1. TiN(001)/amorphous Ta2O5/TiN(001) with an excess of 5.2 O atoms nm⁻², O atom (bonded to 2 Ta at 1.87 to 1.92 Å with an angle of 157°; 3.4 Å from the defect's centre; 5.2 Å into the amorphous Ta2O5 from the electrode's outer plane) at N on O's site (2.0 Å into the amorphous Ta2O5 from the electrode's outer plane) in a stack: r2SCAN ΔSCF (remark: atoms' shifts narrowly missed their lab check; one small model of the interface; the oxide's binding energies are probably too high) core-level O 1s binding energy (from the Fermi level, calibrated to one measured line) 530.24 eV
2. hydroxyl-terminated wurtzite ZnO(0001) with bridging OH at a surface density of 5.6 nm⁻², surface O atom (bonded to 2 H and Zn; donating 2 H bonds to O; 0.7 Å above the adsorbate-free surface's top heavy atom) beside intact adsorbed Mo(CO)6, coverage 0.92 per nm²: HSE06 ΔSCF on r2SCAN+rVV10 geometries (remark: its lab check passed, but had no case like this; the slab has an unscreened polarization field; the slab's own field lowers the top's lines by roughly 0.2 eV against the substrate's; a bond of the surface opens) core-level O 1s binding energy (from the vacuum level of the adsorbate-free surface, calibrated to one measured line) 536.02 eV, core-level O 1s binding-energy shift (relative to the substrate's own line) 2.90 eV
3. α-cristobalite SiO2(101) with 4.9 single silanols per nm², O atom (in C9H24N3O3Zr; bonded to H and O) of the adsorbed product of the step O-Zr(NEtMe)3* + O3 → O-Zr(NEtMe)2(NMeCHMe-OOOH)* (earlier: Zr(NEtMe)4 binds at O-H and loses NEtMe as HNEtMe), coverage 0.61 per nm²: r2SCAN ΔSCF on r2SCAN+rVV10 geometries (remark: its lab check passed, but had no case like this; the product may have lower forms; less sure, as electrons probably drifted into a level that the hole pulls down) core-level O 1s binding energy (from the vacuum level of the adsorbate-free surface, calibrated to one measured line) 539.30 eV, core-level O 1s binding-energy shift (relative to the substrate's own line) 1.33 eV, final-state (screening) part of the O 1s shift (relative to the substrate's own line) -0.50 eV
4. bare monoclinic ZrO2(-111), O atom (bonded to C; 2.9 Å above the adsorbate-free surface's top heavy atom; one of 2 alike) of intact adsorbed W(CO)6, coverage 0.75 per nm²: PBEsol ΔSCF on r2SCAN+rVV10 geometries (remark: its lab check passed, but had no case like this) core-level O 1s binding energy (from the vacuum level of the adsorbate-free surface, calibrated to one measured line) 538.08 eV, core-level O 1s binding-energy shift (relative to the substrate's own line) 2.74 eV
5. clean TiN(100) surface, O atom (bonded to C, and to Ti of the surface) of intact adsorbed COS, coverage 0.86 per nm²: RPBE ΔSCF on r2SCAN+rVV10 geometries (remark: its lab check passed, but had no case like this) core-level O 1s binding energy (from the Fermi level, calibrated to one measured line) 531.24 eV
6. hydroxyl-terminated alpha-Al2O3(1-102) with 4.1 terminal and 4.1 bridging OH groups per square nanometer, surface O atom (bonded to 2 H and Al; donating 2 H bonds to O; level with the adsorbate-free surface's top heavy atom) beside reacted H2S (split into SH (on Al) and H (on O)), coverage 0.82 per nm²: HSE06 ΔSCF on r2SCAN+rVV10 geometries (remark: its lab check passed, but had no case like this; other products may be lower) core-level O 1s binding energy (from the vacuum level of the adsorbate-free surface, calibrated to one measured line) 538.03 eV, core-level O 1s binding-energy shift (relative to the substrate's own line) 2.27 eV
7. (-111)-oriented monoclinic HfO2 after surface hydroxylation (2.3 × 10¹⁴ terminal and 2.3 × 10¹⁴ bridging OH groups/cm²), surface O atom (bonded to H and Hf; 0.4 Å above the adsorbate-free surface's top heavy atom) beside intact adsorbed Ti(OMe)4, coverage 0.76 per nm²: r2SCAN ΔSCF on r2SCAN+rVV10 geometries (remark: its lab check passed, but had no case like this; a bond of the surface opens) core-level O 1s binding energy (from the vacuum level of the adsorbate-free surface, calibrated to one measured line) 535.63 eV, core-level O 1s binding-energy shift (relative to the substrate's own line) 0.42 eV, initial-state part of the O 1s shift (relative to the substrate's own line) -0.62 eV, final-state (screening) part of the O 1s shift (relative to the substrate's own line) 1.04 eV
8. overlayer of Al2O3 on (001)-oriented GaSb terminated by gallium atoms, mean line of the regular O atoms inside the amorphous Al2O3 in a stack: r2SCAN ΔSCF on HSE06 geometries (remark: one small model of the interface) core-level O 1s binding energy (from the valence band maximum of GaSb, calibrated to one measured line) 532.11 eV
9. hydroxylated hexagonal La2O3(0001) with a surface OH concentration of 10.0 × 10¹⁴ cm⁻², O atom (in CHO2; bonded to C, and to 2 La of the surface; accepting an H bond from O) of the adsorbed product of the step OH* + HCOOH → O2CH* + H2O, coverage 0.83 per nm²: HSE06 ΔSCF on r2SCAN+rVV10 geometries (remark: its lab check passed, but had no case like this; one of several forms of this termination; the surface is metastable, as it has a lower form; the product may have lower forms; a little less sure, as it converged slowly) core-level O 1s binding energy (from the vacuum level of the adsorbate-free surface, calibrated to one measured line) 535.85 eV
10. hydroxylated anatase TiO2(001) at a terminal OH coverage of 4.7 nm⁻², surface O atom (bonded to H and Ti, and to Al of the adsorbate; donating an H bond to O; 0.1 Å below the adsorbate-free surface's top heavy atom) beside the adsorbed product of the step O-H* + AlMe2(OiPr) → O-AlMe(OiPr)* + CH4, coverage 0.78 per nm²: PBEsol ΔSCF on r2SCAN+rVV10 geometries (remark: its lab check passed, but had no case like this; the real surface's full reconstruction is left out; the product may have lower forms) core-level O 1s binding energy (from the vacuum level of the adsorbate-free surface, calibrated to one measured line) 537.46 eV, core-level O 1s binding-energy shift (relative to the substrate's own line) 1.78 eV
11. amorphous InGaZnO4 with 6.9 OH per nm², surface O atom (bonded to H and In, and to Al of the adsorbate; level with the adsorbate-free surface's top heavy atom) beside the adsorbed product of the step O-H* + O-AlEt2* → (O)2AlEt* + C2H6 (earlier: AlEt3 monomer binds at O-H and loses Et as C2H6), coverage 0.86 per nm²: r2SCAN ΔSCF on r2SCAN+rVV10 geometries (remark: its lab check passed, but had no case like this; one small patch, and a learned potential made the glass; the surface is metastable, as it has a lower form; the product may have lower forms) core-level O 1s binding energy (from the vacuum level of the adsorbate-free surface, calibrated to one measured line) 536.75 eV, core-level O 1s binding-energy shift (relative to the substrate's own line) 2.20 eV, initial-state part of the O 1s shift (relative to the substrate's own line) 0.63 eV, final-state (screening) part of the O 1s shift (relative to the substrate's own line) 1.57 eV
12. OH-covered β-Ga2O3(010) (terminal hydroxyl density 5.8 nm⁻², bridging hydroxyl density 5.8 nm⁻²), O atom (in CH4GaO; bonded to H and Ga, and to Ga of the surface; accepting an H bond from O) of the adsorbed product of the step O-GaMe2* + H2O → O-GaMe(OH)* + CH4 (earlier: GaMe3 binds at O-H and loses Me as CH4), coverage 0.73 per nm²: PBEsol ΔSCF on r2SCAN+rVV10 geometries (remark: its lab check passed, but had no case like this; the product may have lower forms) core-level O 1s binding energy (from the vacuum level of the adsorbate-free surface, calibrated to one measured line) 537.25 eV, core-level O 1s binding-energy shift (relative to the substrate's own line) 1.48 eV
13. hydroxylated bixbyite In2O3(111), with 3.4 bridging OH per nm², surface O atom (bonded to In, and to Sn of the adsorbate; accepting an H bond from O; 0.7 Å above the adsorbate-free surface's top heavy atom) beside the adsorbed product of the step O-H* + Sn(NMe2)4 → O-Sn(NMe2)3* + HNMe2, coverage 0.56 per nm²: HSE06 ΔSCF on r2SCAN+rVV10 geometries (remark: its lab check passed, but had no case like this; the product may have lower forms) core-level O 1s binding energy (from the vacuum level of the adsorbate-free surface, calibrated to one measured line) 534.06 eV, core-level O 1s binding-energy shift (relative to the substrate's own line) 0.23 eV
14. Si(111)–OH (one Si–OH bond on each surface Si), surface O atom (bonded to H, and to In of the adsorbate; accepting 2 H bonds from O, donating an H bond to O; 1.3 Å above the adsorbate-free surface's top heavy atom) beside reacted InMe3 (split into C2H7InO (with OH from the slab, with no bond to the surface) and CH3 (on Si)), coverage 0.87 per nm²: PBEsol ΔSCF on r2SCAN+rVV10 geometries (remark: its lab check passed, but had no case like this; an idealized termination; other products may be lower) core-level O 1s binding energy (from the vacuum level of the adsorbate-free surface, calibrated to one measured line) 535.68 eV
15. metal-insulator-metal stack of monoclinic (010) ZrO2 with (001) TiN electrodes and an additional oxygen dose of 5.5 × 10¹⁴ atoms/cm², added O atom (bonded to 1 Ti at 1.75 Å and 2 Zr at 2.30 to 2.38 Å; 2.5 Å into the monoclinic ZrO2(010) from the electrode's outer plane) at interstitial O (2.5 Å into the monoclinic ZrO2(010) from the electrode's outer plane) in a stack: LAK ΔSCF on r2SCAN geometries (remark: atoms' shifts narrowly missed their lab check; one small model of the interface; includes a wider rearrangement of the stack; atoms move off their sites; the oxide's binding energies are probably too high) core-level O 1s binding energy (from the Fermi level, calibrated to one measured line) 529.66 eV
16. bare Ru(0001) surface, O atom (bonded to C; one of 3 alike) of intact adsorbed Cr(CO)6, coverage 0.99 per nm²: r2SCAN ΔSCF on r2SCAN+rVV10 geometries (remark: its lab check passed, but had no case like this; at best metastable, as a reacted form is lower; a charge-transfer final state, so the main line may lie higher) core-level O 1s binding energy (from the Fermi level, calibrated to one measured line) 532.79 eV
17. amorphous HfO2 capacitor with Ti3AlC(001) electrodes, added O atom (bonded to 1 Al at 1.84 Å and 4 Ti at 2.03 to 2.08 Å; 4.0 Å into the electrode from the electrode's outer plane) at interstitial O (4.0 Å into the electrode from the electrode's outer plane) in a stack: LAK ΔSCF on r2SCAN geometries (remark: atoms' shifts narrowly missed their lab check; one small model of the interface; the stack's own moments are left out) core-level O 1s binding energy (from the Fermi level, calibrated to one measured line) 531.47 eV
18. bare rutile SnO2(110), surface O atom (bonded to H and 2 Sn; level with the adsorbate-free surface's top heavy atom) beside reacted acetylacetone (enol) (split into C5H7O2 (on Sn) and H (on O)), coverage 0.78 per nm²: HSE06 ΔSCF on r2SCAN+rVV10 geometries (remark: its lab check passed, but had no case like this; other products may be lower) core-level O 1s binding energy (from the vacuum level of the adsorbate-free surface, calibrated to one measured line) 538.60 eV, core-level O 1s binding-energy shift (relative to the substrate's own line) 1.60 eV
19. bare W(110) surface, O atom (in CH3O; bonded to C, and to W of the surface) of reacted Si(nPr)(OMe)3 (split into C5H13O2Si (on W) and CH3O (on W)), coverage 0.67 per nm²: r2SCAN ΔSCF on r2SCAN+rVV10 geometries (remark: its lab check passed, but had no case like this; other products may be lower) core-level O 1s binding energy (from the Fermi level, calibrated to one measured line) 531.01 eV
20. pristine (010) facet of Pnma NiSi (smallest lattice constant b), O atom (bonded to C; O-C 1.14 Å; one of 3 alike) of intact adsorbed dicobalt hexacarbonyl tert-butylacetylene, coverage 0.44 per nm²: r2SCAN ΔSCF on r2SCAN+rVV10 geometries (remark: its lab check passed, but had no case like this; the thin slab distorts; the surface is metastable, as it has a lower form; partly dissociated, with a bond stretched by over 18%; a bond of the surface opens; a charge-transfer final state, so the main line may lie higher) core-level O 1s binding energy (from the Fermi level, calibrated to one measured line) 532.79 eV
21. bare Si0.5Ge0.5(100), with buckled dimers (p(2×2)), O atom (bonded to O, and to Si of the surface) of intact adsorbed O3, coverage 0.82 per nm²: PBEsol ΔSCF on r2SCAN+rVV10 geometries (remark: one random arrangement of the alloy; at best metastable, as a reacted form is lower; less sure, as electrons probably drifted into a level that the hole pulls down) core-level O 1s binding energy (from the vacuum level of the adsorbate-free surface, calibrated to one measured line) 536.07 eV
22. pristine C54 TiSi2(001), O atom (bonded to S, and to Ti of the surface) of intact adsorbed SO2, coverage 0.64 per nm²: r2SCAN ΔSCF on r2SCAN+rVV10 geometries (remark: its lab check passed, but had no case like this; the thin slab distorts; the surface is metastable, as it has a lower form; at best metastable, as a reacted form is lower) core-level O 1s binding energy (from the Fermi level, calibrated to one measured line) 531.58 eV
23. 4H-SiC(0001) with a monolayer of OH (one on each top Si site), O atom (bonded to C and Al; accepting 2 H bonds from O) of intact adsorbed AlMe2(OiPr), coverage 1.02 per nm²: HSE06 ΔSCF on r2SCAN+rVV10 geometries (remark: its lab check passed, but had no case like this; an idealized termination) core-level O 1s binding energy (from the vacuum level of the adsorbate-free surface, calibrated to one measured line) 536.11 eV
24. bare Ta(110) surface, O atom (in CH2O; bonded to C, and to 2 Ta of the surface) of the adsorbed product of the step OMe* → H2C=O* + H* (earlier: OMe is adsorbed alone), coverage 0.81 per nm²: r2SCAN ΔSCF on r2SCAN+rVV10 geometries (remark: the product may have lower forms) core-level O 1s binding energy (from the Fermi level, calibrated to one measured line) 531.48 eV